Simulation summary

Task: estimate the DFT-HSE06 result for ordered CaIr₂Ga₁.₅Al₀.₅ in P-4m2.
Answer: DOS near EF (about ±0.4 eV) 0.304 states/eV per atom

Task: estimate the DFT-HSE06 result for BNb₄Si in P4/mcc.
Answer: DOS near EF (about ±0.4 eV) 0.362 states/eV per atom

Task: estimate the DFT (LDA) result for neutral Bᵢ in Au₂MgSn in P4/mmm (simulation box of 32 atoms).
Answer: DOS near EF (about ±0.4 eV) 0.319 states/eV per atom

Q: What does DFT-HSE06 give for neutral V_Zr in SnTe₈Zr₃ in P6₃mc (simulation box of 24 atoms)?
A: The DOS near EF (about ±0.4 eV) is 0.283 states/eV per atom.

Q: What does DFT-HSE06 give for Ga₂IrZr₅ in I4/mmm?
A: The DOS near EF (about ±0.4 eV) is 0.578 states/eV per atom.

Q: What does DFT-PBEsol give for Cu₇Sc₃Zn₂ in C2/m?
A: The DOS near EF (about ±0.4 eV) is 0.669 states/eV per atom.

Q: What does DFT-HSE06 give for B_C in CMo₂Pt in P-3m1 (1 of 9 replaced)?
A: The DOS near EF (about ±0.4 eV) is 0.526 states/eV per atom.

Q: What does DFT-r2SCAN give for Fe_Cr in C₃Cr₂La₂ in C2/m (1 of 8 replaced)?
A: The DOS near EF (about ±0.4 eV) is 0.655 states/eV per atom.

Task: estimate the DFT-PBEsol result for Au_Pt in Mn₂Ni₅Pt in Pbam (1 of 4 replaced).
Answer: DOS near EF (about ±0.4 eV) 1.067 states/eV per atom, spin polarization ratio near the Fermi energy 15.81 %, total spin moment per cell 37.08 μB and maximum spin magnetic moment on a single atom 3.230 μB

Q: What does DFT-r2SCAN give for Zn_Ga in AgCu₂GaS₄ in Pmn2₁ (1 of 4 replaced)?
A: The DOS near EF (about ±0.4 eV) is 0.670 states/eV per atom.

Task: estimate the DFT-r2SCAN result for neutral V_C (site 1 of 3) in C₆NbTi₅ in P-3m1 (simulation box of 48 atoms).
Answer: DOS near EF (about ±0.4 eV) 0.240 states/eV per atom

Task: estimate the DFT-HSE06 result for neutral V_P (site 1 of 2) in ordered Sn₀.₅Ge₀.₅InP₂ in Fmm2 (simulation box of 32 atoms).
Answer: DOS near EF (about ±0.4 eV) 0.113 states/eV per atom